Computed values

GeSc2SeTe3 [Imm2, no. 44], at p = 0.5 GPa; DFT-PBE; volume: 27.9 Å^3/atom